Calculated properties

Crystal & Symmetry & Case & Functional & Remark & Energy relative to the Pm order with 46% unlike pairs [meV/atom] \\
\hline
As$_{5}$In$_{8}$P$_{3}$ & #6 & Pm configuration, 33% heteroatomic pairs & DFT (r2SCAN) & - & -0.061 \\
CdMg$_{2}$Te$_{4}$Zn & #6 & Pm configuration, 62% heteroatomic pairs & DFT (PBE) & - & 1.987 \\
Cd$_{8}$Se$_{3}$Te$_{5}$ & #6 & Pm configuration, 54% heteroatomic pairs & LAK & doubtful: it includes the strain energy of another functional's geometry & -2.714 \\